First-principles data

## lithium strontium vanadate (I-4), ion: Li, by: vacancy
the learned potential PET-MAD (on structures that it relaxed and DFT didn't) results
lithium vacancy migration energy Em (machine-learning interatomic potential): 2.06 eV
Li vacancy migration barrier for 3D diffusion (machine-learning potential): 2.06 eV